{"formula": "clean NiAl(110) surface", "case": "ordered monolayer of the thiol C11H22S (R-SH → RS* + ½ H2, R = undec-10-enyl), packing density 4.33 molecules/nm², 1 per supercell", "xc": "optB88-vdW on rev-vdW-DF2 geometries", "remark": "this kind of calculation missed its lab check; such changes were mostly too negative; noisy by about 0.05 eV", "work function difference (coated minus uncoated) [eV]": -0.94}
{"formula": "the reaction H2O* → OH* + H* on Rh(211) precovered with 1.7 (EtCp) per nm²", "case": "1.78 nm² cell", "xc": "optB88-vdW//rev-vdW-DF2", "remark": "the same calculation in rev-vdW-DF2 missed its lab check on clean surfaces' barriers", "reaction barrier measured from the adsorbed reactant [eV]": 0.77, "E_TS − E(separately adsorbed products) [eV]": 1.21}